With PBEsol, we obtain for ThRu2Ge2 (thorium ruthenium germanide) (I4/mmm, no. 139) a density of states within about 0.2 eV of the Fermi level of 0.494 states/eV per atom.
With PBEsol, we obtain for the (10-10) face of SrCaMg4 intermetallic (P63mc, no. 186) (5.5 Å film) a density of states within about 0.2 eV of the Fermi level of 0.823 states/eV per atom.
With PBEsol, we obtain for a NiCoGeSi(1 1 0) slab (Pmm2, no. 25) (6.7 Å film) a density of states within about 0.2 eV of the Fermi level of 0.702 states/eV per atom.
Calculations on NbMo2 intermetallic (P-3m1, no. 164) with PBE yield a density of states within about 0.2 eV of the Fermi level of 0.558 states/eV per atom.
Calculations on face-centered cubic Ru with PBEsol yield a density of states within about 0.2 eV of the Fermi level of 1.045 states/eV per atom and a mean Fermi velocity of 6.956 10⁵ m/s.
With PBEsol, we obtain for a thin film exposing the (001) face of LuS (lutetium sulfide) (about 11 Å thick, with Zr for the outermost Lu) a density of states within about 0.2 eV of the Fermi level of 0.535 states/eV per atom.
Calculations on the (0 0 1) face of CoAl4 intermetallic (I4/m, no. 87) (3.8 Å film) with optB88-vdW (remark: doubtful) yield a density of states within about 0.2 eV of the Fermi level of 0.604 states/eV per atom.
Calculations on the (11-20) face of Ag2CuAl intermetallic (P3m1, no. 156) (7.1 Å film) with PBE (remark: doubtful) yield a density of states within about 0.2 eV of the Fermi level of 0.267 states/eV per atom.